- Ti2AlC [No. 194], vacancy-mediated migration of Ag, on Al's site, paired with a vacancy of Al: optB86b-vdW on r2SCAN geometries (remark: the same calculation in r2SCAN missed its lab check; diffusion in real samples may be far faster) Q with thermal equilibrium vacancies (relative to bulk Al) 3.70 eV
- aqueous conversion of [Fe(C4H5O6)(H2O)4]²⁺ (octahedral, sextet, ligand bound by 1 alcohol OH and 1 carboxyl O, protonated at alcohol O, carboxyl O and coordinated alcohol O) to [Fe(C4H5O6)(H2O)4]²⁺ (octahedral, sextet, ligand bound by 1 alcohol O and 1 carboxyl O, protonated at alcohol O and carboxyl O ×2), ligand, in any protonation state: L-tartrate: ωB97M-V/SMD//B3LYP-D4 with 12 explicit outer waters and a learned potential's vibrations (remark: not checked against measurements; unsure by about 10 kJ/mol) Gibbs energy change under standard-state conditions at 25 °C 5.0 kJ mol⁻¹
- amorphous InGaZnO4 with 6.9 OH groups/nm², surface O atom (bonded to H and In; donating an H bond to O; 0.4 Å above the adsorbate-free surface's top heavy atom) beside intact adsorbed SiMe2(NMe2)2, coverage 0.86 per nm²: HSE06 ΔSCF on r2SCAN+rVV10 geometries (remark: its lab check passed, but had no case like this; one small patch, and a learned potential made the glass; the surface is metastable, as it has a lower form; a bond of the surface opens) O 1s core-level binding energy (CLBE, from the surface's pre-adsorption vacuum level, aligned to one measured peak) 534.84 eV, O 1s binding energy shift relative to the substrate peak 0.31 eV
- MgO [Fm-3m], interstitial H next to interstitial H, charge +1, spin 1/2, about D2h symmetry, nucleus: O with 6 Mg at 2.07 to 2.16 Å, 3.07 Å from the atom with the most spin, mean of 4 alike: HSE06 (remark: this charge is never the stable one) isotropic ¹⁷O HFCC -12.8 MHz, anisotropic ¹⁷O hyperfine coupling constant b (A∥ = a + 2b) -2.44 MHz, ¹⁷O C_Q -0.22 MHz, electric field gradient asymmetry parameter 0.03, integrated spin magnetization in the atom's Voronoi volume 0.014 electrons, local s-channel spin population (PAW-sphere projection) 0.001 electrons